According to r²SCAN ΔSCF on r²SCAN+rVV10 geometries, a surface Cu atom (bonded to 9 Cu, and to Ga of the adsorbate; level with the adsorbate-free surface's top heavy atom; one of 3 alike) beside intact adsorbed GaEt3 on clean Cu(111) surface (at a coverage of 1.14/nm²) (remark: its lab check passed, but had no case like this) has a Cu 2p3/2 binding energy (referenced to the Fermi level, calibrated to one measured line) of 932.64 eV, an E$_{B}$(Cu 2p3/2) − E$_{B}$(substrate Cu 2p3/2) of -0.16 eV, an initial-state Cu 2p3/2 chemical shift referenced to the substrate signal of -0.22 eV and a final-state (screening) contribution to the Cu 2p3/2 binding energy shift from the substrate line of 0.06 eV.